First-principles data

compound, case, functional, remark, dissociation energy at 0 K [eV]
dissociation of TiHF⁻ into TiH and F⁻ in the gas phase, -, ωB97M-V//ωB97X-D3(BJ), not checked against measurements; a ground state's spin is unsure; spin-contaminated, 3.66
In(SH)₃⁺ → SH⁺ + In(SH)₂ (gas phase), -, ωB97M-V//ωB97X-D3(BJ), not checked against measurements, 4.24
gas-phase dissociation ZrCl4(thf)⁺ → ZrCl4 + THF⁺, thf: tetrahydrofuran, ωB97M-V//ωB97X-D3(BJ), not checked against measurements, 0.55
the gas-phase dissociation Rh(NMe2)⁺ → Rh⁺ + NMe2, -, ωB97M-V//ωB97X-D3(BJ), not checked against measurements; a ground state's spin is unsure; an atom's spin-orbit lowering may be too small, 2.67
removal of one neutral bromine atom from gaseous InBr₂I⁻ to leave InBrI⁻, -, ωB97M-V//ωB97X-D3(BJ), not checked against measurements, 2.23
gas-phase dissociation TaCl4(NHMe)⁻ → TaCl4⁻ + NHMe, -, ωB97M-V//ωB97X-D3(BJ), not checked against measurements; a ground state's spin is unsure, 3.71
gas-phase OH elimination from S(OH)₂⁻ yielding S(OH)⁻, -, ωB97M-V//ωB97X-D3(BJ), not checked against measurements; the ion is at best metastable, 1.54
gas-phase dissociation InCl2(OPh)⁺ → InCl(OPh)⁺ (rearranged) + Cl, -, ωB97M-V//ωB97X-D3(BJ), not checked against measurements, 3.23
gas-phase dissociation AlMe2(NHtBu)⁻ → AlMe(NHtBu) + CH3⁻, -, ωB97M-V//ωB97X-D3(BJ), not checked against measurements; the ion is at best metastable, 3.28
the gas-phase dissociation SnMe(OH)⁺ → Sn(OH)⁺ + CH3, -, ωB97M-V//ωB97X-D3(BJ), not checked against measurements, 0.92
the gas-phase dissociation MoO2Cl(OEt)⁺ → MoO2(OEt)⁺ + Cl, -, ωB97M-V//ωB97X-D3(BJ), not checked against measurements; the ion is at best metastable, 2.37
GaH(PH₃)⁺ → PH₃⁺ + GaH (gas phase), -, ωB97M-V//ωB97X-D3(BJ), not checked against measurements, 2.66